transition-state theory on RPBE with r²SCAN+rVV10's prefactor predicts that a Fe monomer on Ir(111) (remark: the same calculation in r2SCAN+rVV10 missed its lab check on barriers) has a rate per path of hopping in the easiest direction (25 °C) of 3.1e+08 s⁻¹, a rate per path of hopping in the easiest direction (100 °C) of 2e+09 s⁻¹, a rate per path of hopping in the easiest direction (250 °C) of 1.6e+10 s⁻¹ and a rate per path of hopping in the easiest direction (400 °C) of 5.1e+10 s⁻¹.
transition-state theory on PBEsol with r²SCAN+rVV10's prefactor predicts that a Mn monomer on Au(111) (remark: the same calculation in r2SCAN+rVV10 missed its lab check on barriers) has a rate per path of hopping in the easiest direction (25 °C) of 1.1e+11 s⁻¹.
transition-state theory on HSE06//r²SCAN+rVV10 with r²SCAN+rVV10's prefactor predicts that a single In adatom on Si(100)-(2×1), with one OH and one H on each dimer, and every OH on the same side of the row (remark: the same calculation in r2SCAN+rVV10 missed its lab check on barriers; may depend on the cell and k-mesh) has a rate per path of hopping in the easiest direction (25 °C) of 2100 s⁻¹, a rate per path of hopping in the easiest direction (100 °C) of 130000 s⁻¹, a rate per path of hopping in the easiest direction (250 °C) of 1.3e+07 s⁻¹ and a rate per path of hopping in the easiest direction (400 °C) of 1.8e+08 s⁻¹.